Calculated properties

RPA@r²SCAN run on Ca2PtH4 [#139] finished: formation energy from the elements = -0.64 eV atom⁻¹
r2SCAN run on Pt9Al2Sn [P-3m1] finished: formation energy from the elements = -0.61 eV atom⁻¹
RPA@r²SCAN run on VMo [#65] finished: formation energy from the elements = -0.08 eV atom⁻¹
r²SCAN+rVV10 run on Ti4NiAu [#123] finished: formation energy from the elements = -0.34 eV atom⁻¹
r²SCAN+rVV10 run on Zn2ZrO4 [#74] finished: formation energy from the elements = -2.47 eV atom⁻¹
TPSS run on Ge3C [#164] finished: formation energy from the elements = 0.52 eV atom⁻¹
r²SCAN+D3(BJ) run on Na2InGaS4 [I-4] (remark: doubtful: it includes the strain energy of another functional's geometry) finished: formation energy from the elements = -1.16 eV atom⁻¹
HSE06 run on Hf2Mn [I4/mmm] finished: formation energy from the elements = 0.42 eV atom⁻¹
r2SCAN run on InScY4Sb6 [#8] finished: formation energy from the elements = -0.88 eV atom⁻¹
LDA run on MgCuInS3 [#8] finished: formation energy from the elements = -0.87 eV atom⁻¹
r2SCAN run on GaInS2 [R3m] finished: formation energy from the elements = -0.54 eV atom⁻¹
r2SCAN run on BaScIn2 [#123] finished: formation energy from the elements = -0.52 eV atom⁻¹
r2SCAN run on Zr2AuGa [#25] finished: formation energy from the elements = -0.54 eV atom⁻¹
rev-vdW-DF2 run on LaTi3 [#187] (remark: doubtful: it includes the strain energy of another functional's geometry) finished: formation energy from the elements = 0.30 eV atom⁻¹
WC run on Tl2LiYI6 [Fm-3m] finished: formation energy from the elements = -1.26 eV atom⁻¹
PBEsol run on Mg3Hg3Se2S4 [#8] finished: formation energy from the elements = -0.75 eV atom⁻¹
PBEsol run on PbSiS2Se2 [#5] finished: formation energy from the elements = -0.28 eV atom⁻¹
LDA run on Hg3CdSeTe3 [Pmm2] (remark: doubtful: it includes the strain energy of another functional's geometry) finished: formation energy from the elements = -0.20 eV atom⁻¹
PBEsol run on RbBeBr2Cl [Cmc21] finished: formation energy from the elements = -1.57 eV atom⁻¹
LDA run on RbLiGa2S4 [#82] (remark: doubtful: it includes the strain energy of another functional's geometry) finished: formation energy from the elements = -1.02 eV atom⁻¹
r2SCAN run on Pd4Si [Cmmm] finished: formation energy from the elements = -0.48 eV atom⁻¹
PBEsol run on Mg6HgO7 [I4/mmm] finished: formation energy from the elements = -2.36 eV atom⁻¹
SevenNet-l3i5 (machine-learned potential) run on SnGe4Se4Te [R3m] finished: formation energy from the elements = -0.23 eV atom⁻¹
HSE06 run on Sc3AlO [#221] (remark: doubtful: it includes the strain energy of another functional's geometry) finished: formation energy from the elements = -1.51 eV atom⁻¹